Relaxed structures from a DFT study of a neutral Sb atom on As's site in clean InAs(001)-β2(2×4)

They can include metastable forms and reference structures, such as a clean host or a free molecule. Learned potentials proposed many of the starting structures, and made any amorphous part.

A slab (As87H24In76Sb), relaxed in r2SCAN+rVV10 with the first 56 atoms held:
188
Lattice="17.2042 0 0 0 17.2042 0 0 0 27.5" pbc="T T F"
H 0.987 0 6
H 3.314 0 6
H 7.615 0 6
H 9.589 0 6
H 11.916 0 6
H 16.217 0 6
H 3.314 4.301 6
H 5.288 4.301 6
H 7.615 4.301 6
H 11.916 4.301 6
H 13.89 4.301 6
H 16.217 4.301 6
H 0.987 8.602 6
H 3.314 8.602 6
H 7.615 8.602 6
H 9.589 8.602 6
H 11.916 8.602 6
H 16.217 8.602 6
H 3.314 12.903 6
H 5.288 12.903 6
H 7.615 12.903 6
H 11.916 12.903 6
H 13.89 12.903 6
H 16.217 12.903 6
As 2.15 0 6.994
As 6.452 0 6.994
As 10.753 0 6.994
As 15.054 0 6.994
As 2.15 4.301 6.994
As 6.452 4.301 6.994
As 10.753 4.301 6.994
As 15.054 4.301 6.994
As 2.15 8.602 6.994
As 6.452 8.602 6.994
As 10.753 8.602 6.994
As 15.054 8.602 6.994
As 2.15 12.903 6.994
As 6.452 12.903 6.994
As 10.753 12.903 6.994
As 15.054 12.903 6.994
In 2.15 2.15 8.514
In 6.452 2.15 8.514
In 10.753 2.15 8.514
In 15.054 2.15 8.514
In 2.15 6.452 8.514
In 6.452 6.452 8.514
In 10.753 6.452 8.514
In 15.054 6.452 8.514
In 2.15 10.753 8.514
In 6.452 10.753 8.514
In 10.753 10.753 8.514
In 15.054 10.753 8.514
In 2.15 15.054 8.514
In 6.452 15.054 8.514
In 10.753 15.054 8.514
In 15.054 15.054 8.514
As 4.318 2.104 10.049
As 12.926 2.098 10.044
As 0.022 2.174 10.044
As 0.023 6.426 10.029
As 8.622 6.419 10.025
As 4.325 6.503 10.024
As 12.924 6.509 10.029
As 4.318 10.704 10.049
As 12.926 10.699 10.043
As 0.022 10.773 10.043
As 0.023 15.026 10.029
As 8.622 15.02 10.025
As 4.325 15.103 10.025
As 12.924 15.11 10.029
As 8.632 2.178 10.05
As 8.632 10.779 10.05
In 4.352 4.319 11.498
In 12.971 4.311 11.483
In 8.678 8.583 11.538
In 4.352 12.919 11.497
In 12.97 12.911 11.483
In 0.058 17.194 11.546
In 8.677 17.185 11.537
In 0.121 4.308 11.573
In 8.741 4.316 11.585
In 0.059 8.592 11.551
In 4.418 8.587 11.623
In 13.034 8.596 11.634
In 0.121 12.906 11.572
In 8.741 12.916 11.585
In 4.418 17.189 11.621
In 13.034 17.198 11.632
As 6.523 4.298 13.005
As 15.124 4.334 13.01
As 6.524 12.897 13.004
As 15.124 12.932 13.007
As 10.888 4.348 13.081
As 2.25 4.352 13.083
As 2.221 8.555 13.095
As 6.569 8.598 13.125
As 10.828 8.553 13.095
As 2.25 12.948 13.081
As 10.887 12.946 13.082
As 2.22 17.156 13.09
As 6.568 17.201 13.123
As 10.827 17.156 13.093
As 15.169 8.574 13.157
As 15.171 17.176 13.153
In 2.278 2.164 14.515
In 10.797 2.164 14.519
In 2.282 10.765 14.523
In 10.795 10.764 14.523
In 6.538 2.193 14.58
In 15.141 2.211 14.552
In 6.54 6.401 14.578
In 6.54 10.793 14.583
In 15.137 10.814 14.556
In 6.537 15.003 14.573
In 2.152 6.436 14.706
In 10.931 6.432 14.703
In 15.139 6.388 14.661
In 2.148 15.035 14.698
In 10.929 15.033 14.699
In 15.142 14.988 14.654
As 0.139 2.22 15.993
As 12.94 2.196 15.992
As 0.138 10.826 15.994
As 12.937 10.801 15.999
As 4.387 2.217 16.083
As 8.687 2.232 16.088
As 4.39 6.379 16.106
As 8.695 6.366 16.103
As 4.393 10.818 16.092
As 8.687 10.824 16.096
As 4.384 14.977 16.095
As 8.692 14.964 16.095
As 0.01 6.415 16.3
As 13.067 6.42 16.304
As 0.011 15.016 16.297
As 13.07 15.021 16.294
In 4.375 8.602 17.486
In 8.725 8.595 17.476
In 4.356 17.202 17.469
In 8.724 17.202 17.453
In 13.291 0.147 17.583
In 16.999 0.155 17.569
In 13.279 8.754 17.595
In 16.996 8.761 17.569
In 13.183 4.148 17.745
In 4.447 4.291 17.735
In 13.181 12.76 17.747
In 4.45 12.899 17.736
In 8.628 12.897 17.747
In 17.107 4.158 17.762
In 8.631 4.298 17.752
In 17.107 12.764 17.764
As 2.113 0.01 18.91
As 10.963 0.004 18.902
As 2.114 8.619 18.901
As 6.555 8.597 18.92
As 10.96 8.602 18.932
As 6.544 17.202 18.881
As 15.149 0.882 19.32
As 2.236 4.281 19.267
As 10.856 4.27 19.261
As 15.148 9.489 19.322
As 2.24 12.888 19.27
As 10.85 12.893 19.259
As 15.14 3.376 19.378
As 6.531 4.278 19.418
As 15.138 11.983 19.38
As 6.533 12.892 19.419
In 2.9 1.988 20.413
In 10.187 1.981 20.408
In 2.856 6.604 20.378
In 10.26 6.57 20.425
In 2.898 10.592 20.412
In 10.196 10.606 20.415
In 2.887 15.205 20.382
In 10.196 15.202 20.379
In 6.542 1.876 20.719
In 6.511 6.67 20.718
In 6.538 10.5 20.741
In 6.541 15.301 20.7
As 4.46 1.221 22.325
As 8.628 1.22 22.323
As 4.413 7.337 22.305
As 4.447 9.817 22.331
As 4.453 15.944 22.303
As 8.632 15.942 22.302
As 8.633 10.043 22.38
Sb 8.654 7.366 22.54

A slab (As87H24In76Sb), relaxed in r2SCAN+rVV10 with the first 56 atoms held:
188
Lattice="17.2042 0 0 0 17.2042 0 0 0 27.5" pbc="T T F"
H 0.987 0 6
H 3.314 0 6
H 7.615 0 6
H 9.589 0 6
H 11.916 0 6
H 16.217 0 6
H 3.314 4.301 6
H 5.288 4.301 6
H 7.615 4.301 6
H 11.916 4.301 6
H 13.89 4.301 6
H 16.217 4.301 6
H 0.987 8.602 6
H 3.314 8.602 6
H 7.615 8.602 6
H 9.589 8.602 6
H 11.916 8.602 6
H 16.217 8.602 6
H 3.314 12.903 6
H 5.288 12.903 6
H 7.615 12.903 6
H 11.916 12.903 6
H 13.89 12.903 6
H 16.217 12.903 6
As 2.15 0 6.994
As 6.452 0 6.994
As 10.753 0 6.994
As 15.054 0 6.994
As 2.15 4.301 6.994
As 6.452 4.301 6.994
As 10.753 4.301 6.994
As 15.054 4.301 6.994
As 2.15 8.602 6.994
As 6.452 8.602 6.994
As 10.753 8.602 6.994
As 15.054 8.602 6.994
As 2.15 12.903 6.994
As 6.452 12.903 6.994
As 10.753 12.903 6.994
As 15.054 12.903 6.994
In 2.15 2.15 8.514
In 6.452 2.15 8.514
In 10.753 2.15 8.514
In 15.054 2.15 8.514
In 2.15 6.452 8.514
In 6.452 6.452 8.514
In 10.753 6.452 8.514
In 15.054 6.452 8.514
In 2.15 10.753 8.514
In 6.452 10.753 8.514
In 10.753 10.753 8.514
In 15.054 10.753 8.514
In 2.15 15.054 8.514
In 6.452 15.054 8.514
In 10.753 15.054 8.514
In 15.054 15.054 8.514
As 4.318 2.104 10.049
As 12.926 2.098 10.044
As 0.022 2.173 10.043
As 0.023 6.426 10.029
As 8.622 6.419 10.025
As 4.325 6.503 10.024
As 12.924 6.509 10.028
As 4.318 10.704 10.049
As 12.926 10.699 10.043
As 0.022 10.773 10.043
As 0.023 15.025 10.029
As 8.622 15.02 10.025
As 4.325 15.103 10.025
As 12.924 15.11 10.028
As 8.632 2.178 10.05
As 8.632 10.779 10.05
In 4.352 4.319 11.497
In 12.97 4.311 11.483
In 8.678 8.583 11.538
In 4.352 12.919 11.497
In 12.971 12.912 11.482
In 0.058 17.194 11.546
In 8.677 17.185 11.537
In 0.122 4.308 11.572
In 8.741 4.315 11.585
In 0.059 8.592 11.551
In 4.418 8.587 11.623
In 13.035 8.596 11.634
In 0.121 12.906 11.573
In 8.741 12.916 11.585
In 4.417 17.189 11.621
In 13.034 17.198 11.632
As 6.524 4.299 13.004
As 15.124 4.332 13.007
As 6.523 12.898 13.004
As 15.124 12.931 13.009
As 10.887 4.349 13.082
As 2.25 4.351 13.082
As 2.221 8.555 13.095
As 6.569 8.598 13.126
As 10.828 8.553 13.095
As 2.25 12.948 13.083
As 10.888 12.948 13.081
As 2.219 17.157 13.091
As 6.568 17.199 13.123
As 10.827 17.155 13.093
As 15.169 8.574 13.157
As 15.171 17.177 13.153
In 2.278 2.165 14.516
In 10.797 2.165 14.518
In 2.282 10.764 14.524
In 10.798 10.766 14.522
In 6.536 2.192 14.578
In 15.141 2.212 14.553
In 6.541 6.402 14.578
In 6.539 10.794 14.584
In 15.137 10.812 14.558
In 6.539 15.002 14.575
In 2.152 6.435 14.705
In 10.927 6.433 14.705
In 15.139 6.385 14.658
In 2.148 15.036 14.698
In 10.928 15.033 14.701
In 15.142 14.989 14.653
As 0.139 2.221 15.994
As 12.94 2.197 15.992
As 0.138 10.823 15.996
As 12.937 10.796 16.002
As 4.388 2.217 16.084
As 8.686 2.23 16.083
As 4.39 6.377 16.103
As 8.693 6.371 16.107
As 4.393 10.816 16.095
As 8.688 10.829 16.092
As 4.384 14.977 16.095
As 8.692 14.963 16.1
As 0.009 6.412 16.297
As 13.068 6.417 16.301
As 0.009 15.017 16.296
As 13.071 15.022 16.294
In 8.723 -0.001 17.453
In 4.375 8.598 17.486
In 8.724 8.606 17.475
In 4.356 17.202 17.469
In 13.29 0.148 17.583
In 16.999 0.155 17.569
In 13.28 8.745 17.595
In 16.997 8.755 17.568
In 13.179 4.149 17.747
In 4.45 4.291 17.735
In 8.628 4.294 17.747
In 13.185 12.76 17.745
In 4.446 12.899 17.736
In 17.107 4.159 17.765
In 17.106 12.764 17.763
In 8.63 12.893 17.753
As 2.113 0.009 18.91
As 6.544 0.003 18.881
As 10.963 0.015 18.903
As 2.114 8.605 18.902
As 6.555 8.607 18.92
As 10.958 8.623 18.933
As 15.149 0.882 19.319
As 2.24 4.283 19.269
As 10.85 4.277 19.259
As 15.149 9.485 19.32
As 2.236 12.89 19.269
As 10.857 12.901 19.261
As 15.139 3.376 19.379
As 6.533 4.285 19.418
As 15.139 11.979 19.379
As 6.531 12.9 19.419
In 2.901 1.988 20.411
In 10.181 1.991 20.41
In 2.884 6.6 20.382
In 10.212 6.589 20.384
In 2.872 10.589 20.41
In 2.885 15.205 20.384
In 10.202 15.211 20.378
In 10.246 10.625 20.458
In 6.542 1.884 20.719
In 6.541 6.685 20.722
In 6.512 10.514 20.737
In 6.541 15.308 20.701
As 4.46 1.226 22.325
As 8.625 1.224 22.325
As 4.441 7.348 22.308
As 4.421 9.829 22.328
As 4.453 15.949 22.304
As 8.634 15.946 22.301
As 8.643 7.126 22.354
Sb 8.648 9.8 22.563

A slab (As87H24In76Sb), relaxed in r2SCAN+rVV10 with the first 56 atoms held:
188
Lattice="17.2042 0 0 0 17.2042 0 0 0 27.5" pbc="T T F"
H 0.987 0 6
H 3.314 0 6
H 7.615 0 6
H 9.589 0 6
H 11.916 0 6
H 16.217 0 6
H 3.314 4.301 6
H 5.288 4.301 6
H 7.615 4.301 6
H 11.916 4.301 6
H 13.89 4.301 6
H 16.217 4.301 6
H 0.987 8.602 6
H 3.314 8.602 6
H 7.615 8.602 6
H 9.589 8.602 6
H 11.916 8.602 6
H 16.217 8.602 6
H 3.314 12.903 6
H 5.288 12.903 6
H 7.615 12.903 6
H 11.916 12.903 6
H 13.89 12.903 6
H 16.217 12.903 6
As 2.15 0 6.994
As 6.452 0 6.994
As 10.753 0 6.994
As 15.054 0 6.994
As 2.15 4.301 6.994
As 6.452 4.301 6.994
As 10.753 4.301 6.994
As 15.054 4.301 6.994
As 2.15 8.602 6.994
As 6.452 8.602 6.994
As 10.753 8.602 6.994
As 15.054 8.602 6.994
As 2.15 12.903 6.994
As 6.452 12.903 6.994
As 10.753 12.903 6.994
As 15.054 12.903 6.994
In 2.15 2.15 8.514
In 6.452 2.15 8.514
In 10.753 2.15 8.514
In 15.054 2.15 8.514
In 2.15 6.452 8.514
In 6.452 6.452 8.514
In 10.753 6.452 8.514
In 15.054 6.452 8.514
In 2.15 10.753 8.514
In 6.452 10.753 8.514
In 10.753 10.753 8.514
In 15.054 10.753 8.514
In 2.15 15.054 8.514
In 6.452 15.054 8.514
In 10.753 15.054 8.514
In 15.054 15.054 8.514
As 4.319 2.101 10.05
As 12.928 2.092 10.041
As 0.021 2.165 10.041
As 0.022 6.425 10.029
As 8.622 6.418 10.026
As 4.325 6.502 10.025
As 12.925 6.508 10.028
As 12.927 10.7 10.043
As 0.022 10.774 10.043
As 0.022 15.034 10.028
As 8.621 15.022 10.026
As 4.325 15.106 10.026
As 12.925 15.116 10.026
As 8.631 2.175 10.051
As 4.318 10.705 10.05
As 8.631 10.779 10.051
In 4.356 4.316 11.497
In 12.978 4.305 11.474
In 0.056 8.592 11.55
In 8.68 8.583 11.539
In 4.356 12.921 11.498
In 12.979 12.918 11.476
In 8.675 17.185 11.544
In 0.113 4.3 11.564
In 8.736 4.313 11.586
In 4.415 8.587 11.624
In 13.037 8.596 11.632
In 0.113 12.913 11.565
In 8.735 12.918 11.587
In 0.06 17.194 11.559
In 4.419 17.189 11.628
In 13.033 17.198 11.64
As 6.522 4.299 13.011
As 15.123 4.33 13.011
As 6.522 12.894 13.013
As 15.123 12.932 13.013
As 2.242 4.335 13.066
As 10.895 4.332 13.065
As 2.217 8.556 13.094
As 6.568 8.596 13.125
As 10.832 8.555 13.094
As 2.242 12.968 13.066
As 10.894 12.966 13.065
As 2.224 17.158 13.103
As 6.568 17.199 13.135
As 10.825 17.157 13.102
As 15.169 8.574 13.159
As 15.169 17.176 13.163
In 2.283 2.168 14.53
In 10.793 2.166 14.529
In 2.263 10.786 14.498
In 10.815 10.785 14.496
In 6.537 2.194 14.59
In 15.138 2.213 14.564
In 6.538 6.407 14.585
In 6.537 10.784 14.59
In 15.139 10.813 14.564
In 6.538 14.998 14.586
In 2.134 6.416 14.68
In 10.945 6.414 14.678
In 15.141 6.385 14.661
In 2.155 15.035 14.71
In 10.924 15.034 14.709
In 15.14 14.987 14.665
As 0.14 2.223 16.003
As 12.936 2.202 16.005
As 0.14 10.821 16.001
As 12.936 10.8 16.003
As 4.392 2.225 16.102
As 8.684 2.237 16.1
As 8.718 6.341 16.077
As 4.362 6.352 16.08
As 4.366 10.839 16.068
As 8.711 10.851 16.064
As 4.388 14.967 16.115
As 8.691 14.957 16.112
As 0.01 6.414 16.302
As 13.068 6.417 16.303
As 0.012 15.016 16.306
As 13.066 15.019 16.306
In 4.22 8.599 17.405
In 8.861 8.599 17.385
In 4.356 17.202 17.477
In 8.723 17.202 17.46
In 13.285 0.148 17.593
In 17.003 0.156 17.579
In 13.299 8.749 17.593
In 16.989 8.757 17.579
In 13.178 4.156 17.762
In 17.106 4.162 17.773
In 4.452 4.301 17.765
In 8.632 4.302 17.772
In 13.177 12.754 17.759
In 17.106 12.761 17.771
In 4.453 12.886 17.764
In 8.63 12.886 17.771
As 2.115 0.008 18.921
As 6.544 0 18.886
As 10.959 0.008 18.915
Sb 6.546 8.604 18.875
As 10.999 8.606 18.948
As 2.073 8.605 18.954
As 15.148 0.881 19.326
As 2.239 4.288 19.291
As 10.848 4.289 19.293
As 15.148 9.489 19.329
As 2.239 12.879 19.288
As 10.847 12.879 19.29
As 15.139 3.376 19.386
As 15.139 11.984 19.384
As 6.54 4.28 19.459
As 6.54 12.896 19.458
In 2.901 1.987 20.426
In 10.181 1.986 20.426
In 2.898 6.6 20.415
In 10.181 6.601 20.413
In 2.904 10.585 20.442
In 10.175 10.585 20.44
In 2.889 15.203 20.394
In 10.191 15.202 20.392
In 6.543 1.872 20.727
In 6.542 15.312 20.708
In 6.543 6.643 20.843
In 6.542 10.542 20.864
As 4.461 1.224 22.339
As 8.624 1.222 22.34
As 4.454 15.948 22.314
As 8.63 15.945 22.317
As 4.413 7.338 22.382
As 8.672 7.34 22.385
As 4.416 9.825 22.399
As 8.667 9.828 22.402

A slab (As87H24In76Sb), relaxed in r2SCAN+rVV10 with the first 56 atoms held:
188
Lattice="17.2042 0 0 0 17.2042 0 0 0 27.5" pbc="T T F"
H 0.987 0 6
H 3.314 0 6
H 7.615 0 6
H 9.589 0 6
H 11.916 0 6
H 16.217 0 6
H 3.314 4.301 6
H 5.288 4.301 6
H 7.615 4.301 6
H 11.916 4.301 6
H 13.89 4.301 6
H 16.217 4.301 6
H 0.987 8.602 6
H 3.314 8.602 6
H 7.615 8.602 6
H 9.589 8.602 6
H 11.916 8.602 6
H 16.217 8.602 6
H 3.314 12.903 6
H 5.288 12.903 6
H 7.615 12.903 6
H 11.916 12.903 6
H 13.89 12.903 6
H 16.217 12.903 6
As 2.15 0 6.994
As 6.452 0 6.994
As 10.753 0 6.994
As 15.054 0 6.994
As 2.15 4.301 6.994
As 6.452 4.301 6.994
As 10.753 4.301 6.994
As 15.054 4.301 6.994
As 2.15 8.602 6.994
As 6.452 8.602 6.994
As 10.753 8.602 6.994
As 15.054 8.602 6.994
As 2.15 12.903 6.994
As 6.452 12.903 6.994
As 10.753 12.903 6.994
As 15.054 12.903 6.994
In 2.15 2.15 8.514
In 6.452 2.15 8.514
In 10.753 2.15 8.514
In 15.054 2.15 8.514
In 2.15 6.452 8.514
In 6.452 6.452 8.514
In 10.753 6.452 8.514
In 15.054 6.452 8.514
In 2.15 10.753 8.514
In 6.452 10.753 8.514
In 10.753 10.753 8.514
In 15.054 10.753 8.514
In 2.15 15.054 8.514
In 6.452 15.054 8.514
In 10.753 15.054 8.514
In 15.054 15.054 8.514
As 4.318 2.101 10.048
As 12.925 2.096 10.044
As 0.023 2.167 10.041
As 0.023 6.426 10.029
As 8.622 6.418 10.026
As 4.325 6.502 10.024
As 12.924 6.509 10.029
As 4.318 10.705 10.049
As 12.926 10.699 10.044
As 0.022 10.775 10.043
As 0.023 15.033 10.028
As 8.623 15.02 10.027
As 4.325 15.108 10.023
As 12.923 15.112 10.029
As 8.632 2.175 10.051
As 8.632 10.78 10.051
In 4.353 4.316 11.493
In 12.964 4.309 11.481
In 8.677 8.583 11.539
In 4.356 12.923 11.491
In 12.965 12.913 11.483
In 8.677 17.184 11.542
In 0.126 4.301 11.564
In 8.743 4.313 11.585
In 0.059 8.593 11.55
In 4.422 8.587 11.622
In 13.036 8.596 11.635
In 0.126 12.913 11.565
In 8.745 12.917 11.588
In 0.052 17.194 11.556
In 4.418 17.19 11.624
In 13.029 17.198 11.637
As 6.523 4.292 12.999
As 15.127 4.317 12.994
As 6.524 12.901 13
As 15.127 12.948 12.995
As 2.251 4.347 13.076
As 10.886 4.347 13.087
As 2.223 8.555 13.091
As 6.57 8.597 13.128
As 10.828 8.552 13.098
As 10.888 12.942 13.091
As 2.254 12.957 13.073
As 2.219 17.16 13.094
As 6.568 17.198 13.13
As 10.825 17.153 13.105
As 15.171 8.575 13.158
As 15.161 17.177 13.164
In 2.275 2.167 14.52
In 10.79 2.165 14.529
In 2.29 10.773 14.509
In 10.794 10.757 14.534
In 15.149 10.831 14.536
In 6.536 2.193 14.584
In 15.128 2.214 14.563
In 6.542 6.393 14.572
In 15.154 6.368 14.636
In 6.542 10.799 14.58
In 6.539 14.999 14.579
In 2.155 6.431 14.695
In 10.924 6.435 14.709
In 2.149 15.037 14.698
In 10.925 15.028 14.712
In 15.13 14.986 14.665
As 0.132 2.226 15.994
As 12.928 2.208 16.012
As 0.148 10.844 15.976
As 12.956 10.821 15.988
As 4.385 2.218 16.089
As 8.68 2.234 16.098
As 4.389 6.37 16.096
As 8.685 6.361 16.107
As 4.394 10.82 16.086
As 8.68 10.826 16.101
As 4.383 14.974 16.1
As 8.688 14.955 16.111
As 0.015 6.414 16.288
As 13.089 6.4 16.28
As 0.008 15.025 16.293
As 13.062 15.01 16.317
In 4.36 8.597 17.465
In 8.685 8.594 17.479
In 13.43 8.745 17.505
In 17.042 8.77 17.541
In 4.353 17.201 17.471
In 8.715 17.2 17.459
In 13.281 0.147 17.592
In 16.993 0.161 17.57
In 4.445 4.294 17.74
In 4.448 12.894 17.74
In 13.167 4.158 17.779
In 17.101 4.165 17.762
In 8.621 4.298 17.77
In 13.17 12.745 17.784
In 17.112 12.774 17.755
In 8.625 12.887 17.772
As 2.107 0.008 18.908
As 6.535 -0.001 18.89
As 10.952 0.005 18.911
As 2.124 8.607 18.899
As 6.517 8.6 18.912
Sb 11.054 8.599 19.016
As 15.144 0.885 19.324
As 2.23 4.281 19.267
As 10.821 4.26 19.319
As 15.212 9.49 19.305
As 2.235 12.889 19.266
As 10.826 12.903 19.321
As 15.14 3.378 19.39
As 6.521 4.289 19.435
As 15.162 11.978 19.381
As 6.523 12.885 19.436
In 2.887 1.986 20.414
In 10.157 1.962 20.423
In 2.858 6.596 20.384
In 2.873 10.59 20.411
In 2.874 15.204 20.385
In 10.173 15.221 20.395
In 10.13 6.496 20.55
In 10.122 10.681 20.571
In 6.525 1.881 20.729
In 6.493 6.697 20.729
In 6.494 10.484 20.747
In 6.524 15.302 20.711
As 4.44 1.224 22.332
As 8.601 1.219 22.342
As 4.395 7.341 22.323
As 4.402 9.822 22.343
As 4.433 15.948 22.31
As 8.607 15.943 22.32
As 8.525 7.339 22.402
As 8.521 9.826 22.418

A slab (As87H24In76Sb), relaxed in r2SCAN+rVV10 with the first 56 atoms held:
188
Lattice="17.2042 0 0 0 17.2042 0 0 0 27.5" pbc="T T F"
H 0.987 0 6
H 3.314 0 6
H 7.615 0 6
H 9.589 0 6
H 11.916 0 6
H 16.217 0 6
H 3.314 4.301 6
H 5.288 4.301 6
H 7.615 4.301 6
H 11.916 4.301 6
H 13.89 4.301 6
H 16.217 4.301 6
H 0.987 8.602 6
H 3.314 8.602 6
H 7.615 8.602 6
H 9.589 8.602 6
H 11.916 8.602 6
H 16.217 8.602 6
H 3.314 12.903 6
H 5.288 12.903 6
H 7.615 12.903 6
H 11.916 12.903 6
H 13.89 12.903 6
H 16.217 12.903 6
As 2.15 0 6.994
As 6.452 0 6.994
As 10.753 0 6.994
As 15.054 0 6.994
As 2.15 4.301 6.994
As 6.452 4.301 6.994
As 10.753 4.301 6.994
As 15.054 4.301 6.994
As 2.15 8.602 6.994
As 6.452 8.602 6.994
As 10.753 8.602 6.994
As 15.054 8.602 6.994
As 2.15 12.903 6.994
As 6.452 12.903 6.994
As 10.753 12.903 6.994
As 15.054 12.903 6.994
In 2.15 2.15 8.514
In 6.452 2.15 8.514
In 10.753 2.15 8.514
In 15.054 2.15 8.514
In 2.15 6.452 8.514
In 6.452 6.452 8.514
In 10.753 6.452 8.514
In 15.054 6.452 8.514
In 2.15 10.753 8.514
In 6.452 10.753 8.514
In 10.753 10.753 8.514
In 15.054 10.753 8.514
In 2.15 15.054 8.514
In 6.452 15.054 8.514
In 10.753 15.054 8.514
In 15.054 15.054 8.514
As 4.318 2.104 10.05
As 12.927 2.099 10.043
As 0.022 2.173 10.043
As 0.022 6.424 10.029
As 8.622 6.417 10.026
As 4.325 6.501 10.025
As 12.925 6.507 10.028
As 4.318 10.705 10.05
As 12.927 10.702 10.043
As 0.021 10.776 10.043
As 0.022 15.025 10.028
As 8.622 15.021 10.026
As 4.325 15.105 10.025
As 12.925 15.109 10.028
As 8.632 2.179 10.051
As 8.631 10.779 10.051
In 4.349 4.318 11.5
In 12.972 4.31 11.485
In 0.054 8.593 11.545
In 8.676 8.582 11.537
In 4.353 12.92 11.498
In 12.971 12.912 11.486
In 0.053 17.193 11.545
In 8.676 17.187 11.538
In 0.12 4.306 11.574
In 8.743 4.315 11.588
In 4.419 8.585 11.622
In 13.04 8.597 11.628
In 0.122 12.908 11.574
In 8.74 12.917 11.586
In 4.419 17.19 11.622
In 13.04 17.197 11.628
As 6.523 4.298 13.006
As 15.124 4.33 13.014
As 6.523 12.899 13.006
As 15.124 12.933 13.012
As 6.568 0.003 13.128
As 2.247 4.348 13.085
As 10.89 4.346 13.084
As 2.216 8.559 13.084
As 6.568 8.593 13.127
As 10.833 8.558 13.085
As 10.887 12.948 13.083
As 2.251 12.95 13.084
As 10.833 17.149 13.084
As 2.216 17.15 13.084
As 15.17 8.569 13.158
As 15.17 17.183 13.159
In 2.268 2.153 14.51
In 10.809 2.152 14.51
In 2.281 10.764 14.52
In 10.797 10.763 14.52
In 6.538 2.2 14.589
In 15.139 2.215 14.569
In 6.539 6.396 14.584
In 6.538 10.791 14.58
In 15.139 10.809 14.555
In 6.539 15.007 14.574
In 2.139 6.444 14.693
In 10.94 6.442 14.692
In 15.141 6.383 14.667
In 2.151 15.037 14.701
In 10.928 15.036 14.701
In 15.141 14.993 14.656
As 0.141 2.227 16.006
As 12.936 2.205 16.009
As 0.139 10.817 15.994
As 12.938 10.795 15.996
As 4.374 2.203 16.08
As 8.703 2.216 16.078
As 4.37 6.391 16.092
As 8.709 6.379 16.091
As 4.391 10.81 16.089
As 8.687 10.822 16.088
As 4.388 14.987 16.1
As 8.692 14.976 16.099
As 0.012 6.41 16.308
As 13.067 6.413 16.309
As 0.011 15.019 16.296
As 13.068 15.022 16.297
In 4.364 -0.001 17.493
In 8.718 0 17.477
In 4.362 8.6 17.494
In 8.72 8.6 17.48
In 13.287 0.147 17.589
In 17.002 0.155 17.575
In 13.288 8.747 17.591
In 17.001 8.755 17.576
In 4.353 4.295 17.699
In 8.732 4.295 17.711
In 13.184 12.755 17.741
In 4.45 12.897 17.724
In 8.634 12.897 17.734
In 13.183 4.153 17.777
In 17.103 4.159 17.787
In 17.102 12.762 17.753
As 2.115 0.015 18.923
As 10.961 0.015 18.919
As 2.113 8.608 18.926
As 6.545 8.622 18.92
As 10.963 8.608 18.922
As 6.545 17.187 18.921
As 2.234 12.888 19.246
As 10.854 12.888 19.248
As 15.149 0.871 19.326
As 2.213 4.287 19.32
As 10.875 4.287 19.324
As 15.149 9.488 19.323
As 15.14 3.364 19.397
As 15.14 11.982 19.376
As 6.539 12.89 19.399
Sb 6.539 4.287 19.504
In 2.917 1.978 20.444
In 10.167 1.977 20.445
In 2.903 6.615 20.417
In 10.18 6.616 20.418
In 2.89 10.607 20.406
In 10.194 10.607 20.406
In 2.875 15.19 20.374
In 10.208 15.191 20.374
In 6.543 10.528 20.732
In 6.543 15.261 20.713
In 6.543 6.822 20.837
In 6.544 1.761 20.858
As 4.445 9.908 22.34
As 8.641 9.907 22.342
As 4.437 15.865 22.316
As 8.648 15.864 22.318
As 4.422 1.139 22.388
As 8.665 1.138 22.39
As 4.417 7.429 22.368
As 8.668 7.428 22.371
